Relaxed structures from a DFT study of a Si vacancy near the interface of pseudomorphic Si0.5Ge0.5 on Si(001)

They can include metastable forms and reference structures, such as a clean host or a free molecule. Learned potentials proposed many of the starting structures, and made any amorphous part.

A periodic cell (Ge60Si179, charge +2), relaxed in r2SCAN:
239
Lattice="12.174 0 0 0 12.174 0 0 0 33.1968" pbc="T T T"
Ge 7.91 0.59 0.695
Si 11.591 1.812 0.681
Si 3.045 3.018 0.736
Si 6.675 4.261 0.677
Ge 10.346 5.465 0.671
Ge 1.834 6.666 0.721
Si 5.466 7.959 0.693
Ge 9.117 9.155 0.705
Ge 0.628 10.305 0.704
Si 4.268 11.567 0.731
Ge 0.027 0.015 2.115
Si 3.653 1.203 2.117
Ge 7.25 2.447 2.112
Ge 10.996 3.623 2.104
Si 2.414 4.812 2.116
Ge 6.075 6.105 2.059
Ge 9.786 7.311 2.133
Si 1.229 8.492 2.128
Si 4.894 9.758 2.101
Si 8.482 10.956 2.129
Si 1.865 0.607 3.518
Si 5.447 1.786 3.521
Ge 9.127 3.035 3.522
Si 0.627 4.252 3.524
Ge 4.231 5.47 3.503
Ge 7.902 6.723 3.53
Si 11.636 7.874 3.521
Ge 3.059 9.143 3.512
Si 6.685 10.358 3.513
Ge 10.32 11.551 3.508
Ge 1.223 2.421 4.944
Ge 4.862 3.613 4.946
Si 0.023 6.059 4.891
Si 3.649 7.3 4.904
Si 7.29 8.559 4.9
Ge 10.995 9.697 4.907
Si 2.471 10.998 4.909
Si 6.083 12.167 4.904
Ge 9.726 1.206 4.992
Ge 8.495 4.864 4.967
Si 7.853 0.612 6.331
Ge 10.392 5.471 6.347
Ge 1.846 6.653 6.312
Ge 5.479 7.897 6.29
Ge 9.127 9.086 6.325
Ge 0.647 10.413 6.333
Si 4.272 11.59 6.283
Si 11.576 1.809 6.374
Si 3.037 3.048 6.363
Si 6.687 4.211 6.357
Ge 3.658 1.209 7.746
Si 7.262 2.405 7.726
Si 10.99 3.621 7.726
Si 2.464 4.843 7.745
Ge 1.208 8.519 7.733
Ge 4.862 9.769 7.703
Ge 8.558 10.987 7.729
Si 0.011 0.032 7.784
Ge 6.085 6.046 7.752
Si 9.724 7.274 7.757
Ge 9.133 3.009 9.083
Si 4.251 5.433 9.146
Si 7.926 6.686 9.127
Si 10.387 11.55 9.148
Si 1.822 0.613 9.16
Si 5.485 1.85 9.152
Ge 0.63 4.233 9.152
Ge 11.532 7.898 9.175
Ge 3.042 9.145 9.174
Ge 6.711 10.358 9.157
Si 4.84 3.633 10.534
Ge 8.514 4.866 10.522
Si 2.408 10.989 10.533
Ge 6.112 0.044 10.583
Ge 9.745 1.188 10.564
Si 1.269 2.412 10.568
Si 0.042 6.073 10.554
Ge 3.664 7.255 10.571
Ge 7.332 8.486 10.576
Si 10.918 9.745 10.55
Si 3.06 3.034 11.949
Ge 10.384 5.485 11.946
Ge 0.584 10.368 11.926
Si 7.939 0.612 12.009
Ge 11.621 1.817 11.984
Ge 6.668 4.211 11.96
Si 1.828 6.632 11.961
Si 5.491 7.87 11.968
Si 9.146 9.171 11.979
Ge 4.21 11.585 11.959
Si 2.446 4.836 13.349
Ge 1.21 8.482 13.324
Ge 4.885 9.701 13.347
Si 3.656 1.251 13.351
Si 7.346 2.42 13.376
Ge 10.979 3.679 13.433
Ge 6.068 6.081 13.416
Ge 9.721 7.315 13.385
Si 8.556 10.97 13.356
Si 12.156 12.147 13.384
Ge 1.833 0.603 14.726
Ge 5.494 1.824 14.766
Si 9.121 3.061 14.78
Si 0.683 4.305 14.797
Si 4.198 5.444 14.806
Si 7.919 6.655 14.801
Ge 3.029 9.041 14.816
Ge 6.722 10.367 14.771
Si 10.353 11.547 14.752
Ge 11.602 7.906 14.855
Si 6.084 0.001 16.188
Ge 9.732 1.208 16.154
Ge 1.233 2.454 16.175
Si 4.901 3.671 16.163
Si 8.581 4.873 16.163
Si 3.542 7.193 16.227
Ge 7.269 8.475 16.181
Si 10.92 9.763 16.175
Ge 2.433 10.943 16.191
Ge 0.265 6.123 16.334
Si 3.084 3.092 17.537
Si 6.733 4.28 17.529
Si 0.576 10.305 17.546
Si 7.892 0.597 17.556
Si 11.571 1.811 17.559
Si 10.426 5.475 17.556
Si 5.372 7.87 17.568
Si 9.125 9.122 17.567
Si 4.276 11.582 17.558
Si 3.658 1.242 18.917
Si 7.303 2.442 18.896
Si 10.949 3.633 18.918
Si 2.416 4.921 18.864
Si 6.09 6.081 18.909
Si 9.747 7.287 18.904
Si 1.209 8.487 18.898
Si 4.858 9.74 18.91
Si 8.51 10.949 18.913
Si 12.171 12.155 18.921
Si 0.605 4.287 20.237
Si 4.24 5.509 20.242
Si 3.034 9.107 20.245
Si 1.828 0.61 20.255
Si 5.482 1.84 20.268
Si 9.12 3.037 20.273
Si 7.915 6.694 20.267
Si 11.574 7.879 20.259
Si 6.69 10.336 20.272
Si 10.341 11.556 20.27
Si 9.732 1.213 21.631
Si 1.227 2.443 21.613
Si 4.847 3.658 21.616
Si 8.517 4.868 21.628
Si 12.172 6.077 21.643
Si 3.651 7.309 21.637
Si 7.305 8.515 21.632
Si 10.964 9.735 21.623
Si 2.419 10.952 21.618
Si 6.083 12.172 21.622
Si 7.908 0.602 22.988
Si 11.563 1.835 22.974
Si 3.038 3.047 22.986
Si 6.683 4.271 22.979
Si 10.341 5.471 22.995
Si 1.826 6.692 22.994
Si 5.482 7.911 22.994
Si 9.135 9.118 22.986
Si 0.607 10.342 22.987
Si 4.259 11.555 22.976
Si 0 0.006 24.342
Si 3.644 1.21 24.339
Si 7.293 2.433 24.34
Si 4.869 9.738 24.349
Si 8.524 10.952 24.347
Si 10.953 3.648 24.354
Si 2.432 4.868 24.357
Si 6.084 6.085 24.357
Si 9.739 7.299 24.356
Si 1.216 8.519 24.355
Si 1.824 0.609 25.706
Si 5.474 1.818 25.702
Si 9.122 3.039 25.707
Si 0.605 4.26 25.714
Si 4.259 5.472 25.715
Si 7.913 6.689 25.716
Si 11.564 7.912 25.716
Si 3.044 9.129 25.71
Si 6.697 10.341 25.709
Si 10.347 11.566 25.707
Si 9.734 1.215 27.073
Si 1.216 2.435 27.073
Si 4.868 3.642 27.071
Si 8.52 4.861 27.076
Si 12.172 6.087 27.079
Si 3.649 7.3 27.071
Si 7.302 8.516 27.073
Si 10.956 9.741 27.074
Si 2.435 10.956 27.067
Si 6.085 12.169 27.068
Si 7.908 0.603 28.433
Si 11.566 1.823 28.433
Si 3.045 3.04 28.435
Si 6.695 4.247 28.436
Si 10.347 5.472 28.438
Si 1.826 6.696 28.438
Si 5.475 7.903 28.43
Si 9.127 9.13 28.435
Si 0.612 10.35 28.43
Si 4.26 11.562 28.429
Si 0.01 0 29.796
Si 3.651 1.213 29.795
Si 7.299 2.423 29.804
Si 10.96 3.646 29.8
Si 2.44 4.869 29.796
Si 6.079 6.075 29.793
Si 9.73 7.299 29.795
Si 1.218 8.528 29.795
Si 4.867 9.73 29.784
Si 8.517 10.956 29.799
Si 11.562 7.913 31.145
Si 10.356 11.567 31.148
Si 1.837 0.601 31.169
Si 5.467 1.822 31.167
Si 9.132 3.031 31.156
Si 0.621 4.248 31.156
Si 4.261 5.474 31.169
Si 7.9 6.689 31.155
Si 3.05 9.129 31.156
Si 6.684 10.343 31.151
Si 9.767 1.215 32.52
Si 1.237 2.429 32.533
Si 4.847 3.643 32.539
Si 8.487 4.85 32.505
Si 0.007 6.086 32.487
Si 3.669 7.313 32.522
Si 7.278 8.517 32.512
Si 10.956 9.74 32.499
Si 2.472 10.953 32.529
Si 6.057 12.159 32.516

A periodic cell (Ge60Si179, net moment 2 μB), relaxed in r2SCAN:
239
Lattice="12.174 0 0 0 12.174 0 0 0 33.1968" pbc="T T T"
Ge 7.91 0.601 0.699
Si 11.59 1.824 0.683
Si 3.046 3.028 0.738
Si 6.676 4.272 0.68
Ge 10.346 5.477 0.677
Ge 1.836 6.677 0.724
Si 5.469 7.972 0.695
Ge 9.119 9.168 0.71
Ge 0.63 10.317 0.707
Si 4.27 11.578 0.732
Ge 0.022 0.024 2.12
Si 3.651 1.211 2.12
Ge 7.248 2.456 2.117
Ge 10.994 3.631 2.11
Si 2.413 4.82 2.121
Ge 6.073 6.113 2.062
Ge 9.782 7.32 2.139
Si 1.226 8.5 2.133
Si 4.89 9.766 2.105
Si 8.477 10.964 2.135
Si 1.861 0.613 3.522
Si 5.443 1.791 3.527
Ge 9.123 3.041 3.531
Si 0.624 4.257 3.53
Ge 4.229 5.475 3.51
Ge 7.896 6.727 3.538
Si 11.633 7.878 3.528
Ge 3.055 9.147 3.518
Si 6.679 10.36 3.522
Ge 10.315 11.555 3.517
Si 0.017 6.061 4.901
Si 3.641 7.3 4.913
Si 7.277 8.556 4.91
Ge 10.984 9.697 4.916
Si 2.46 11 4.914
Si 6.074 12.168 4.911
Ge 9.717 1.208 5
Ge 1.219 2.424 4.952
Ge 4.857 3.615 4.954
Ge 8.49 4.868 4.976
Si 7.843 0.608 6.339
Ge 1.838 6.65 6.324
Ge 5.465 7.891 6.306
Ge 9.113 9.082 6.334
Ge 0.638 10.41 6.342
Si 4.259 11.588 6.288
Si 11.569 1.808 6.382
Si 3.032 3.046 6.376
Si 6.68 4.21 6.368
Ge 10.386 5.469 6.361
Si 7.254 2.402 7.733
Si 10.983 3.614 7.738
Ge 1.193 8.513 7.746
Ge 4.841 9.767 7.712
Ge 8.538 10.977 7.735
Si 12.172 0.028 7.791
Ge 3.649 1.203 7.757
Si 2.453 4.836 7.761
Ge 6.067 6.035 7.773
Si 9.707 7.269 7.77
Ge 9.123 2.998 9.093
Si 7.908 6.681 9.139
Si 10.372 11.533 9.149
Si 1.809 0.604 9.169
Si 5.476 1.845 9.163
Ge 0.62 4.221 9.172
Si 4.231 5.416 9.175
Ge 11.516 7.888 9.19
Ge 3.024 9.136 9.189
Ge 6.688 10.354 9.162
Ge 8.503 4.853 10.527
Si 2.388 10.981 10.546
Ge 6.099 0.042 10.596
Ge 9.73 1.16 10.566
Si 1.253 2.393 10.588
Si 4.813 3.604 10.567
Si 0.023 6.06 10.572
Ge 3.645 7.246 10.592
Ge 7.295 8.485 10.581
Si 10.905 9.738 10.563
Ge 0.575 10.341 11.95
Si 7.933 0.593 12.027
Ge 11.597 1.776 11.989
Si 3.029 2.997 12.001
Ge 6.656 4.198 11.962
Ge 10.359 5.473 11.954
Si 1.808 6.617 11.978
Si 5.469 7.869 11.984
Si 9.113 9.167 11.967
Ge 4.195 11.586 11.965
Si 3.606 1.192 13.418
Si 7.319 2.4 13.385
Ge 10.945 3.63 13.413
Si 2.422 4.823 13.373
Ge 6.044 6.057 13.413
Ge 9.681 7.324 13.37
Ge 1.202 8.461 13.356
Ge 4.853 9.714 13.355
Si 8.557 10.952 13.383
Si 12.147 12.117 13.416
Ge 1.786 0.505 14.846
Ge 5.465 1.808 14.783
Si 9.089 3.042 14.783
Si 0.628 4.236 14.761
Si 4.202 5.431 14.798
Si 7.892 6.65 14.787
Ge 11.525 7.924 14.817
Ge 3.035 9.055 14.826
Ge 6.706 10.367 14.766
Si 10.36 11.521 14.797
Ge 9.708 1.195 16.168
Ge 1.208 2.431 16.206
Si 4.858 3.655 16.175
Si 8.51 4.852 16.162
Ge 0.014 6.042 16.194
Si 3.629 7.224 16.21
Ge 7.271 8.48 16.175
Si 10.945 9.74 16.25
Si 6.048 12.154 16.2
Ge 2.335 10.789 16.381
Si 6.687 4.266 17.53
Si 10.321 5.447 17.547
Si 9.098 9.131 17.545
Si 7.861 0.59 17.566
Si 11.547 1.788 17.58
Si 3.073 3.045 17.565
Si 1.819 6.699 17.588
Si 5.43 7.885 17.565
Si 4.252 11.541 17.594
Si 0.473 10.066 17.872
Si 3.654 1.216 18.929
Si 7.293 2.444 18.904
Si 10.955 3.638 18.922
Si 2.461 4.882 18.916
Si 6.117 6.092 18.912
Si 9.8 7.335 18.877
Si 4.849 9.716 18.933
Si 8.505 10.954 18.923
Si 12.157 12.123 18.951
Si 11.743 8.156 19.98
Si 1.814 0.629 20.278
Si 5.478 1.843 20.281
Si 9.118 3.065 20.272
Si 0.62 4.3 20.254
Si 4.286 5.498 20.279
Si 7.96 6.73 20.256
Si 3.024 9.156 20.293
Si 6.685 10.347 20.284
Si 10.31 11.616 20.301
Si 0.073 6.255 21.464
Si 6.089 0.013 21.633
Si 1.218 2.472 21.628
Si 4.886 3.675 21.639
Si 8.545 4.909 21.619
Si 3.67 7.335 21.622
Si 7.327 8.535 21.63
Si 10.994 9.766 21.569
Si 2.44 10.983 21.638
Si 9.72 1.262 21.652
Si 10.413 5.577 22.892
Si 7.908 0.631 23.003
Si 11.57 1.863 22.987
Si 3.05 3.07 22.989
Si 6.719 4.292 22.99
Si 1.837 6.735 22.96
Si 5.499 7.934 22.988
Si 9.17 9.145 22.959
Si 0.608 10.381 22.981
Si 4.268 11.592 22.998
Si 0.004 0.032 24.347
Si 10.987 3.73 24.298
Si 2.435 4.904 24.333
Si 9.767 7.33 24.329
Si 1.226 8.552 24.336
Si 4.883 9.76 24.346
Si 8.547 10.971 24.334
Si 3.661 1.248 24.354
Si 7.314 2.465 24.354
Si 6.102 6.11 24.353
Si 1.833 0.636 25.707
Si 5.488 1.855 25.713
Si 9.159 3.093 25.679
Si 0.619 4.296 25.702
Si 4.265 5.503 25.701
Si 7.937 6.716 25.7
Si 11.58 7.94 25.706
Si 3.052 9.153 25.702
Si 6.716 10.363 25.699
Si 10.358 11.591 25.709
Si 6.101 0.019 27.06
Si 9.755 1.257 27.055
Si 1.223 2.465 27.064
Si 4.874 3.678 27.07
Si 8.536 4.891 27.068
Si 0.009 6.115 27.073
Si 3.657 7.325 27.065
Si 7.32 8.539 27.064
Si 10.966 9.763 27.071
Si 2.445 10.98 27.063
Si 7.924 0.637 28.419
Si 11.578 1.849 28.43
Si 3.05 3.066 28.431
Si 6.705 4.278 28.43
Si 10.358 5.497 28.435
Si 1.835 6.718 28.435
Si 5.487 7.924 28.42
Si 9.138 9.151 28.434
Si 0.622 10.37 28.428
Si 4.272 11.583 28.423
Si 0.018 0.021 29.792
Si 3.657 1.233 29.788
Si 7.304 2.447 29.796
Si 10.966 3.667 29.798
Si 2.444 4.89 29.797
Si 6.088 6.099 29.791
Si 9.738 7.32 29.796
Si 1.225 8.547 29.794
Si 4.877 9.75 29.778
Si 8.529 10.984 29.789
Si 11.568 7.93 31.147
Si 6.693 10.364 31.144
Si 10.362 11.586 31.146
Si 1.844 0.618 31.166
Si 5.472 1.84 31.162
Si 9.135 3.049 31.155
Si 0.625 4.266 31.158
Si 4.267 5.492 31.168
Si 7.906 6.708 31.157
Si 3.058 9.145 31.154
Si 6.059 0 32.514
Si 9.768 1.23 32.52
Si 1.239 2.443 32.534
Si 4.85 3.657 32.538
Si 8.489 4.864 32.507
Si 0.009 6.1 32.491
Si 3.672 7.328 32.523
Si 7.283 8.536 32.511
Si 10.958 9.757 32.5
Si 2.476 10.967 32.529

A periodic cell (Ge60Si179, charge -2, net moment 2 μB), relaxed in r2SCAN:
239
Lattice="12.174 0 0 0 12.174 0 0 0 33.1968" pbc="T T T"
Ge 7.907 0.596 0.694
Si 11.587 1.819 0.68
Si 3.044 3.024 0.735
Si 6.673 4.267 0.676
Ge 10.342 5.473 0.671
Ge 1.832 6.672 0.72
Si 5.465 7.966 0.691
Ge 9.114 9.163 0.705
Ge 0.626 10.312 0.704
Si 4.267 11.573 0.729
Ge 0.022 0.022 2.119
Si 3.652 1.209 2.119
Ge 7.249 2.454 2.115
Ge 10.993 3.63 2.107
Si 2.413 4.819 2.119
Ge 6.074 6.111 2.061
Ge 9.783 7.318 2.137
Si 1.226 8.499 2.131
Si 4.891 9.764 2.103
Si 8.478 10.963 2.133
Si 1.861 0.616 3.524
Si 5.443 1.793 3.528
Ge 9.124 3.044 3.532
Si 0.623 4.26 3.529
Ge 4.228 5.478 3.511
Ge 7.897 6.732 3.539
Si 11.632 7.882 3.528
Ge 3.055 9.15 3.519
Si 6.68 10.364 3.521
Ge 10.315 11.558 3.519
Si 6.078 0 4.914
Si 0.021 6.067 4.901
Si 3.646 7.307 4.915
Si 7.283 8.565 4.912
Ge 10.989 9.703 4.921
Si 2.464 11.006 4.918
Ge 9.72 1.214 5.004
Ge 1.22 2.43 4.954
Ge 4.861 3.621 4.957
Ge 8.494 4.874 4.979
Si 7.846 0.619 6.346
Ge 1.841 6.663 6.327
Ge 5.471 7.905 6.309
Ge 9.118 9.095 6.343
Ge 0.642 10.42 6.349
Si 4.263 11.597 6.294
Si 11.572 1.819 6.389
Si 3.033 3.057 6.378
Si 6.683 4.221 6.372
Ge 10.391 5.481 6.364
Si 7.26 2.417 7.74
Si 10.989 3.628 7.744
Ge 4.85 9.78 7.722
Ge 8.547 10.994 7.748
Si 0.004 0.042 7.801
Ge 3.652 1.217 7.762
Si 2.46 4.851 7.764
Ge 6.078 6.051 7.776
Si 9.716 7.282 7.778
Ge 1.201 8.526 7.755
Ge 9.129 3.019 9.103
Si 7.918 6.696 9.149
Si 1.815 0.622 9.182
Si 5.478 1.866 9.168
Ge 0.627 4.241 9.179
Si 4.239 5.441 9.176
Ge 11.524 7.906 9.201
Ge 3.032 9.154 9.201
Ge 6.697 10.369 9.177
Si 10.382 11.557 9.167
Ge 8.516 4.874 10.545
Ge 6.098 0.064 10.601
Ge 9.746 1.193 10.585
Si 1.263 2.418 10.598
Si 4.823 3.636 10.568
Si 0.036 6.08 10.585
Ge 3.655 7.263 10.605
Ge 7.31 8.498 10.596
Si 10.918 9.758 10.577
Si 2.396 11 10.56
Si 7.934 0.62 12.026
Ge 11.613 1.822 12.016
Si 3.041 3.039 12.002
Ge 6.66 4.225 11.977
Ge 10.375 5.498 11.974
Si 1.817 6.644 11.998
Si 5.48 7.89 11.998
Si 9.13 9.183 11.985
Ge 0.585 10.362 11.969
Ge 4.205 11.601 11.981
Si 3.619 1.236 13.403
Si 7.33 2.425 13.395
Si 2.431 4.853 13.398
Ge 6.05 6.08 13.436
Ge 9.717 7.348 13.4
Ge 1.215 8.485 13.386
Ge 4.855 9.724 13.379
Si 8.558 10.983 13.377
Si 12.159 12.154 13.421
Ge 10.983 3.685 13.463
Ge 1.814 0.556 14.826
Ge 5.475 1.825 14.79
Si 9.102 3.071 14.792
Si 0.652 4.336 14.842
Si 4.205 5.466 14.829
Si 7.913 6.668 14.794
Ge 6.723 10.378 14.775
Si 10.355 11.55 14.784
Ge 11.551 7.954 14.872
Ge 3.047 9.072 14.864
Ge 9.718 1.221 16.167
Ge 1.218 2.467 16.206
Si 4.866 3.67 16.186
Si 8.539 4.879 16.178
Ge 7.313 8.494 16.189
Si 10.973 9.813 16.249
Si 6.053 12.163 16.208
Ge 0.127 6.161 16.341
Si 3.614 7.231 16.27
Ge 2.319 10.857 16.353
Si 6.703 4.276 17.535
Si 7.873 0.594 17.562
Si 11.55 1.825 17.585
Si 3.078 3.062 17.583
Si 10.351 5.496 17.567
Si 5.462 7.891 17.555
Si 9.145 9.143 17.555
Si 4.255 11.528 17.587
Si 0.518 10.091 17.839
Si 1.893 6.961 17.863
Si 3.649 1.205 18.918
Si 7.295 2.442 18.903
Si 10.954 3.667 18.922
Si 2.461 4.916 18.906
Si 6.101 6.085 18.92
Si 9.794 7.344 18.925
Si 4.822 9.685 18.939
Si 8.503 10.951 18.921
Si 12.15 12.135 18.893
Si 11.754 8.082 20.03
Si 2.859 8.944 20.036
Si 1.804 0.576 20.254
Si 5.476 1.818 20.271
Si 9.123 3.053 20.269
Si 0.629 4.289 20.258
Si 4.281 5.46 20.29
Si 7.942 6.713 20.253
Si 6.671 10.322 20.262
Si 10.329 11.584 20.279
Si 0.02 6.207 21.503
Si 2.418 10.831 21.498
Si 9.719 1.227 21.632
Si 1.216 2.432 21.602
Si 4.885 3.64 21.638
Si 8.534 4.889 21.62
Si 3.652 7.33 21.575
Si 7.308 8.517 21.628
Si 10.964 9.712 21.562
Si 6.075 12.153 21.618
Si 10.398 5.52 22.92
Si 1.83 6.702 22.936
Si 0.606 10.34 22.93
Si 4.211 11.522 22.917
Si 7.898 0.603 22.985
Si 11.565 1.833 22.972
Si 3.038 3.035 22.974
Si 6.711 4.264 22.987
Si 5.468 7.907 22.964
Si 9.149 9.132 22.959
Si 3.642 1.187 24.305
Si 7.306 2.433 24.345
Si 10.966 3.681 24.309
Si 2.427 4.878 24.316
Si 6.085 6.091 24.337
Si 9.749 7.305 24.321
Si 1.216 8.522 24.31
Si 4.863 9.737 24.318
Si 8.526 10.948 24.332
Si 0.004 12.164 24.313
Si 1.822 0.606 25.685
Si 5.465 1.814 25.681
Si 9.145 3.051 25.686
Si 0.61 4.269 25.689
Si 4.253 5.476 25.688
Si 7.922 6.693 25.689
Si 11.571 7.917 25.688
Si 3.037 9.129 25.681
Si 6.69 10.345 25.685
Si 10.354 11.564 25.688
Si 1.218 2.438 27.048
Si 4.864 3.645 27.047
Si 3.646 7.304 27.049
Si 7.304 8.52 27.05
Si 2.434 10.956 27.048
Si 9.748 1.22 27.051
Si 8.525 4.867 27.057
Si 0 6.092 27.058
Si 10.958 9.74 27.057
Si 6.085 12.171 27.05
Si 7.912 0.61 28.411
Si 11.572 1.828 28.419
Si 3.043 3.045 28.418
Si 6.693 4.252 28.415
Si 10.349 5.478 28.423
Si 1.826 6.701 28.423
Si 5.475 7.905 28.409
Si 9.126 9.133 28.419
Si 0.613 10.353 28.416
Si 4.258 11.565 28.414
Si 0.013 0.004 29.785
Si 3.65 1.217 29.782
Si 7.299 2.428 29.786
Si 10.962 3.651 29.787
Si 2.439 4.873 29.784
Si 6.079 6.079 29.778
Si 9.73 7.304 29.783
Si 1.218 8.531 29.784
Si 4.868 9.733 29.77
Si 8.519 10.963 29.783
Si 9.131 3.037 31.145
Si 0.62 4.255 31.149
Si 7.897 6.695 31.146
Si 11.56 7.919 31.137
Si 3.05 9.133 31.148
Si 6.685 10.349 31.139
Si 10.355 11.574 31.139
Si 1.837 0.606 31.162
Si 5.466 1.827 31.155
Si 4.26 5.479 31.16
Si 9.766 1.221 32.514
Si 1.236 2.435 32.53
Si 4.847 3.647 32.533
Si 8.485 4.855 32.499
Si 0.005 6.091 32.483
Si 3.669 7.318 32.517
Si 7.278 8.523 32.505
Si 10.954 9.747 32.494
Si 2.473 10.958 32.525
Si 6.056 12.164 32.509
